Simulation summary

1. (112) MgCu₂SiSe₂S₂ surface [Fmm2, #42], outermost layer MgSiSeS, subsurface Cu₂SeS, from the bulk band edges: r²SCAN ionization potential 5.34 eV
2. (101̄10) TiMgN₂ surface [R3̄m, #166], outermost layer N, subsurface MgTi, from the bulk band edges: r²SCAN ionization potential 4.34 eV
3. (110) skutterudite iridium triphosphide surface [Im3̄, #204], outermost layer P, subsurface 2 P, from the bulk band edges: HSE ionization potential 4.64 eV
4. CsSmSiS4 [P212121], (001) surface, ending in Cs over S, from the bulk band edges: r2SCAN+rVV10 (remark: 4f levels left out) ionization potential 4.05 eV